DFT results

Formula	Space group	Functional	Remark	ΔEf [eV per atom]
PbHgSSe	Cm	r2SCAN	doubtful: it includes the strain energy of another functional's geometry	-0.37
Ta₂NbIr₃Ga₃	#38	PBEsol	-	-0.57
ScZr2Cu3Al3	Amm2	PBEsol	-	-0.45
BaLaFeHfO₆	#82	PBEsol	not the ground state	-2.92
OsSbP	#31	rSCAN	-	-0.28
TiReTe₄	#164	LDA	doubtful: it includes the strain energy of another functional's geometry	-0.20
ordered Ta₀.₅Nb₁.₅AsN	#8	PBEsol	doubtful: it includes the strain energy of another functional's geometry	-0.76
CaFeIrGe2	I-4m2	BLYP	doubtful: it includes the strain energy of another functional's geometry	-0.37